a-InGaZnO4 obtained at a quenching rate of 3 K ps⁻¹, metal with a share of the trapped electrons at interstitial H (charge -1; with two electrons trapped on metals) by LAK ΔSCF on r2SCAN geometries (remark: not checked against measurements; a learned potential made the glass; without the cell's charged background, about 0.2 eV higher per unit of positive charge; some sites may ionize in a larger cell; some sites aren't minima in HSE06; most sites include a lasting rearrangement of the glass; most sites are probably less stable than at charge +1) → In 3d core-level shift (CLS) averaged over 28 In sites and referenced to the mean In binding energy in the defect-free film -0.47 eV, lower end of the range of In 3d binding-energy shifts ΔEb at 28 In sites (zero at the In mean of the film without defects) -1.26 eV, In 3d BE shift vs. the defect-free film's In mean (highest of 28 sites occupied by In) -0.02 eV, In 3d ⟨ΔEb⟩ over the 6 sites with bonds to 3 O (zero at the mean In binding energy of the film without defects) -0.49 eV, In 3d ⟨ΔEb⟩ over the 16 sites with bonds to 4 O (zero at the mean In binding energy of the film without defects) -0.42 eV, In 3d ⟨ΔEb⟩ over the 6 sites with bonds to 5 O (zero at the mean In binding energy of the film without defects) -0.59 eV